Calculated properties

[optB88-vdW//rev-vdW-DF2] reaction Ir(acac)3* + H* → Ir(acac)2* + Hacac* on Si-terminated IrSi(011) (axes b < a < c), Hacac: acetylacetone (enol), acac: acetylacetonate (remark: the same calculation in rev-vdW-DF2 missed its lab check; only an estimate, as no saddle converged): activation barrier from the separately adsorbed reactants = 1.84 eV
[r2SCAN on r2SCAN+rVV10 geometries] V_O at the 180° (100) domain wall in orthorhombic Pca2_1 ZrO2, tetragonal mode preserved across the wall, polar layers in registry, charge state 0, defect at (0.25, 0.75, 0.25) in the nonpolar parent cell, 3-fold coordinated O site, one defect per 51 Å² of wall (remark: not checked against measurements): size of its energy difference between the two domains = 0.003 eV
[PBEsol] anatase TiO2 with 2 Y for Ti and 2 interstitial Li in 8 formula units, lowest arrangement found, stress-free, space group P-1, the ideal anatase cell's axes a ≤ b, single domain at 0 K and fixed strain (remark: the same calculation in r2SCAN+rVV10 missed its lab check; the anatase cell is partly reconstructed): permittivity between fields of ±1 MV/cm (along a) = 43.1, polarization induced by 1 MV/cm (along a) = 3.72 μC/cm², energy density stored at 1 MV/cm (along a) = 1.85 J/cm³
[PBE0-D3(BJ)//ωB97X-D3(BJ)] gas-phase EI fragmentation pathway WF3Cl + e⁻ → WF3 + Cl⁺ + 2e⁻ (remark: not checked against measurements; a ground state's spin is unsure): thermochemical threshold energy at 0 K = 16.68 eV
[rev-vdW-DF2//r2SCAN+rVV10] amorphous HfO2 with 6.7 OH per nm², reaction Hf(NMe2)4 → HfC8H24N4(H)* (in which the surface's O-H bond parts, with what it took from the surface in brackets; Hf(NMe2)4 = tetrakis(dimethylamido)hafnium) at a full inhibitor layer of methanesulfonic acid (bound by MeSO3H + OH* → CH3SO3* + H2O; 4.2 per nm²), 1.19 nm² cell (remark: not checked against measurements; a product has no bond to the surface, and might desorb; one patch of a glass that a learned potential made; other bonds change too): reaction energy (from the separated reactants to the adsorbed products) = -0.48 eV
[r2SCAN+rVV10//rev-vdW-DF2] Ti(CH3CH(CH2)CH3)F3 adsorbed on Al-terminated γ-TiAl(110) (remark: the same calculation in rev-vdW-DF2 missed its lab check; the slab's lower magnetic state isn't used): formation energy (against Ti(s), CH4(g), HF(g) and H2(g)) = -4.48 eV
[r²SCAN] β-Si3N4, nearest-neighbor V_Si–H_i pair, charge -3, Cs symmetry, atom: the defect's H, with 1 N as neighbours: distance H···N (to the nearest acceptor that the N-H faces) = 2.2 Å, distance N···N (to the nearest acceptor that the N-H faces) = 2.9 Å, angle N-H···N (to the nearest acceptor that the N-H faces) = 125 degrees
[RPBE] Mg2Cu (space group Fddd), a shortest, b intermediate, c longest (remark: not checked against measurements): Fermi surface area summed over both spins = 22.9 Å⁻², mean Fermi velocity = 9.32 ×10⁵ m/s, density of states at the Fermi level = 0.310 states/(eV atom)
[r2SCAN+rVV10] Al(NMe2)3 adsorbed on α-quartz SiO2(0001) with 9.7 geminal silanols per nm², intact molecule, surface coverage 0.70 nm^-2 (remark: at best metastable, as a reacted form is lower in r2SCAN+rVV10): shortest nonbonded distance from adsorbate H to surface O = 2.54 Å
[TASK on r2SCAN geometries] β-Ga2O3 (C2/m) with Hf on 1.67% of the Ga sites (6.3×10²⁰ cm⁻³), periodic array of neutral dopants, site beside 6 O, at the undoped r2SCAN lattice, no spin-orbit coupling (remark: not checked against measurements): number of free electrons per dopant = 1
[RPBE on r2SCAN geometries] Ru (space group P63/mmc), Ca on Ru's site at the top of the slip by 1/3[1-100] on (0001) (remark: not checked against measurements; the reference site may not be converged): segregation energy (on the site nearest the fault plane, negative if bound) = -1.070 eV
[HSE06 band edges on the r2SCAN+rVV10 line-up] short-circuited Al(111)/wurtzite AlN(0001)/Al(111) capacitor, 6-cation-layer film, fcc Al electrodes strained to the film's lattice, monodomain, sharp interfaces (remark: this method missed its lab check; the film is so thin that its interfaces distort its middle; an electrode reconstructed): electron barrier (interface that the polarization points away from) = 2.35 eV, electron barrier (interface that the polarization points toward) = 2.45 eV, hole barrier (interface that the polarization points away from) = 3.32 eV, hole barrier (interface that the polarization points toward) = 3.22 eV